{"compound": "intermetallic Sr2MgIn7", "space_group": "P-4m2", "method": "r2SCAN", "unit-cell parameter a [Å]": 4.795, "unit cell dimension c [Å]": 12.42}
{"compound": "Fe2NiGa", "space_group": "I4/mmm", "system": "Si substituting for Ga, 1 in 9", "method": "PBEsol", "unit-cell parameter a [Å]": 3.468, "unit cell dimension c [Å]": 7.492, "average of the 12 shortest interatomic distances from the doping site [Å]": 2.490, "per-atom volume change ΔV/V0 [%]": -0.589}
{"compound": "cesium magnesium tin telluride Cs2MgSnTe4", "space_group": "I-42m", "method": "HSE06", "unit-cell parameter a [Å]": 9.299, "unit cell dimension c [Å]": 7.500, "theoretical density [g/cc]": 4.708, "mean nearest-neighbor separation [Å]": 3.024, "shortest interatomic distance d_min [Å]": 2.768}
{"compound": "niobium vanadium carbide NbV2C2", "space_group": "R-3m", "method": "PBEsol", "unit-cell parameter a [Å]": 3.004, "unit cell dimension c [Å]": 20.93, "theoretical density [g/cc]": 6.663, "mean nearest-neighbor separation [Å]": 2.046, "shortest interatomic distance d_min [Å]": 2.003}
{"compound": "As6Ga4In3P", "space_group": "Cm", "system": "Zn incorporated on the Ga sublattice (site 3 of 4), 1 out of 12", "method": "r2SCAN", "unit-cell parameter a [Å]": 7.122, "b-axis length [Å]": 4.111, "unit cell dimension c [Å]": 23.77, "average of the 4 shortest interatomic distances from the doping site [Å]": 2.474, "per-atom volume change ΔV/V0 [%]": -0.279}
{"compound": "Hf2SnS4Se2", "space_group": "P-3m1", "system": "Te substituting for Se, 1 in 8", "method": "r²SCAN+D3(BJ)", "unit-cell parameter a [Å]": 3.707, "unit cell dimension c [Å]": 18.19, "average of the 3 shortest interatomic distances from the doping site [Å]": 2.844, "per-atom volume change ΔV/V0 [%]": 1.351}
{"compound": "AsP3", "system": "Se incorporated on the As sublattice in a sheet, 1 out of 12", "method": "HSE06", "unit-cell parameter a [Å]": 3.318, "b-axis length [Å]": 5.815, "vertical distance between the top and bottom atoms [Å]": 1.966, "average of the 3 shortest interatomic distances from the doping site [Å]": 2.564, "relative change in area per atom [%]": 0.209}
{"compound": "Mg2ScPd2", "space_group": "P-3m1", "method": "r2SCAN", "unit-cell parameter a [Å]": 4.522, "unit cell dimension c [Å]": 5.496}
{"compound": "Mg3AuZn2", "space_group": "P4/mmm", "method": "r2SCAN", "unit-cell parameter a [Å]": 3.284, "unit cell dimension c [Å]": 9.637}
{"compound": "CaPd4Ga6", "space_group": "P-6m2", "system": "Pt substituting for Pd (9-fold site), 1 in 12", "method": "r2SCAN", "unit-cell parameter a [Å]": 7.351, "unit cell dimension c [Å]": 3.997, "average of the 9 shortest interatomic distances from the doping site [Å]": 2.619, "per-atom volume change ΔV/V0 [%]": 0.069}
{"compound": "monoclinic CaGe2O5", "system": "Cd incorporated on the Ca sublattice, doped with 25% cadmium", "method": "HSE06", "unit-cell parameter a [Å]": 6.588, "b-axis length [Å]": 8.753, "unit cell dimension c [Å]": 6.925, "average of the 7 shortest interatomic distances from the doping site [Å]": 2.411, "per-atom volume change ΔV/V0 [%]": -0.159}
{"compound": "In4P2AsSb", "space_group": "Cm", "system": "S substituting for As (site 2 of 2), 1 in 4", "method": "r2SCAN", "unit-cell parameter a [Å]": 28.26, "b-axis length [Å]": 4.333, "unit cell dimension c [Å]": 7.536, "average of the 4 shortest interatomic distances from the doping site [Å]": 2.694, "per-atom volume change ΔV/V0 [%]": 0.498}
{"compound": "AgBrCl", "space_group": "P21/m", "method": "r²SCAN+D3(BJ)", "unit-cell parameter a [Å]": 6.733, "b-axis length [Å]": 3.653, "unit cell dimension c [Å]": 6.954, "theoretical density [g/cc]": 4.805, "mean nearest-neighbor separation [Å]": 2.514, "conventional-cell β [degrees]": 115.6}
{"compound": "BeTlCl3", "space_group": "C2/m", "method": "HSE06", "unit-cell parameter a [Å]": 11.24, "b-axis length [Å]": 8.839, "unit cell dimension c [Å]": 5.516, "theoretical density [g/cc]": 3.887, "mean nearest-neighbor separation [Å]": 2.247, "conventional-cell β [degrees]": 94.64}
{"compound": "manganese rhodium selenide MnRh5Se8", "space_group": "I-4m2", "method": "PBEsol", "unit-cell parameter a [Å]": 7.219, "unit cell dimension c [Å]": 10.30}
{"compound": "Mg2CdZnSe4", "space_group": "I-42m", "system": "As substituting for Se, 1 in 16", "method": "r2SCAN", "unit-cell parameter a [Å]": 5.898, "unit cell dimension c [Å]": 11.95, "average of the 4 shortest interatomic distances from the doping site [Å]": 2.566, "per-atom volume change ΔV/V0 [%]": 0.145}